DFT results

crystal & case & method & remark & result \\
\hline
In-doped polar orthorhombic ZrO$_2$ (Pca2₁) with In on 6.25% of cation sites and charge-compensating vacancies on 1.56% of O sites & clamped to the polar phase's (111) plane at -2% biaxial strain, in its own lowest orientation, one quasi-random Zr30In2O63 cell & r²SCAN+rVV10 & - & effective coordination number of In 6.3; average bond length of In 2.175 Å; effective coordination number of Zr 6.7; average bond length of Zr 2.131 Å; effective coordination number of O 3.4; average bond length of O 2.132 Å \\
rutile cell of 16 TiO$_2$ formula units with substitution of 1 In for Ti and 1 F for O & lowest arrangement found, stress-free, space group Cm & r²SCAN+rVV10 & not checked against measurements & effective coordination number of In 6; largest In displacement magnitude u$_{max}$ from ideal positions 0.10 Å; largest O displacement magnitude u$_{max}$ from ideal positions 0.22 Å; largest F displacement magnitude u$_{max}$ from ideal positions 0.13 Å \\